* TaNbCN (space group P3m1), neutral C-on-N antisite, 36-atom cell: DFT-PBE mean density of states in a window of roughly ±0.4 eV centred on E_F 0.427 states/eV per atom
* LaPd2Sb2 (space group #129): WC mean density of states in a window of roughly ±0.4 eV centred on E_F 0.402 states/eV per atom
* Si5Ge4Sn (space group #160): DFT (LDA) mean density of states in a window of roughly ±0.4 eV centred on E_F 0.095 states/eV per atom
* TaNbN2 (space group #6): DFT-PBE mean density of states in a window of roughly ±0.4 eV centred on E_F 0.090 states/eV per atom
* Sn3Si5 (space group #156), Ga-on-Si substitution (Ga_{Si}) (site 4 of 5), 1 out of 20: DFT-PBEsol mean density of states in a window of roughly ±0.4 eV centred on E_F 0.188 states/eV per atom
* Li2Ga2SiGe (space group #115): DFT-PBEsol mean density of states in a window of roughly ±0.4 eV centred on E_F 0.062 states/eV per atom
* TiNb2CN2 (space group #107), O-on-N substitution (O_{N}) (next to 5 Nb and 1 Ti), x_O = 25%: DFT-PBE mean density of states in a window of roughly ±0.4 eV centred on E_F 0.416 states/eV per atom
* titanium oxybromide (TiOBr), Pt-on-Ti substitution (Pt_{Ti}) in a sheet, x_Pt = 25%: DFT-PBEsol (remark: doubtful: the average over energy may be far from the value at the Fermi level itself, and can even change the other way) mean density of states in a window of roughly ±0.4 eV centred on E_F 0.178 states/eV per atom
* silver indium telluride (AgInTe2) (space group #160), neutral Te vacancy (V_{Te}) (next to 3 Ag and 1 In), calculated in a cell of 28 atoms: DFT-PBE mean density of states in a window of roughly ±0.4 eV centred on E_F 0.133 states/eV per atom
* Ta2Nb2CN3 (space group #156): TPSS mean density of states in a window of roughly ±0.4 eV centred on E_F 0.272 states/eV per atom
* ZrSSe (space group #187): GFN1-xTB (tight binding) (remark: doubtful: it relaxed to a cell whose proportions differ from the given one's by over 8%) mean density of states in a window of roughly ±0.4 eV centred on E_F 0.599 states/eV per atom
* LaFeSi (space group #129), neutral La-on-Fe antisite (La_{Fe}), calculated in a cell of 24 atoms: DFT-PBEsol mean density of states in a window of roughly ±0.4 eV centred on E_F 0.853 states/eV per atom, spin polarisation in the vicinity of the Fermi level -4.63 %, total magnetization of the cell 1.668 μ_B, max. atomic spin moment m_s 0.620 μ_B
* Fe2Co3Ni3 (space group #99), Ru-on-Fe substitution (Ru_{Fe}) (next to 4 Co and 8 Ni), x_Ru = 25%: DFT-PBEsol mean density of states in a window of roughly ±0.4 eV centred on E_F 1.079 states/eV per atom, spin polarisation in the vicinity of the Fermi level -29.64 %, total magnetization of the cell 21.08 μ_B, max. atomic spin moment m_s 2.814 μ_B
* Si3C2Sn (space group #8): DFT-r2SCAN (remark: doubtful) mean density of states in a window of roughly ±0.4 eV centred on E_F 0.084 states/eV per atom
* YTh3P7Cl (space group #1), short dopant–dopant distance: DFT-r2SCAN (remark: doubtful: the average over energy may be far from the value at the Fermi level itself, and can even change the other way) mean density of states in a window of roughly ±0.4 eV centred on E_F 0.053 states/eV per atom
* α-germanium: DFT-PBE mean density of states in a window of roughly ±0.4 eV centred on E_F 0.033 states/eV per atom
* TaSiC2 (space group #156): DFT-PBEsol mean density of states in a window of roughly ±0.4 eV centred on E_F 0.256 states/eV per atom
* Ca2CuGe (space group #38), Cd-on-Cu substitution (Cd_{Cu}), x_Cd = 25%: revPBE mean density of states in a window of roughly ±0.4 eV centred on E_F 0.634 states/eV per atom
* Ti4C3N (space group #166): revPBE mean density of states in a window of roughly ±0.4 eV centred on E_F 0.214 states/eV per atom
* CoNiSi4 (space group #166), Ru-on-Co substitution (Ru_{Co}), 1 out of 4: DFT-r2SCAN mean density of states in a window of roughly ±0.4 eV centred on E_F 0.204 states/eV per atom
* rock-salt LaSb (space group Fm-3m), neutral Sb vacancy, 32-atom cell: DFT-r2SCAN mean density of states in a window of roughly ±0.4 eV centred on E_F 0.295 states/eV per atom
* Ta2SSe3 (space group #156): r2SCAN+D3(BJ) (remark: doubtful) mean density of states in a window of roughly ±0.4 eV centred on E_F 0.613 states/eV per atom
* Si3C (space group R-3m), P substituting for Si (next to 3 C), 4.17% P: DFT-r2SCAN mean density of states in a window of roughly ±0.4 eV centred on E_F 0.173 states/eV per atom
* pyrite copper ditelluride, neutral Te vacancy (V_{Te}), calculated in a cell of 24 atoms: DFT-PBE mean density of states in a window of roughly ±0.4 eV centred on E_F 0.595 states/eV per atom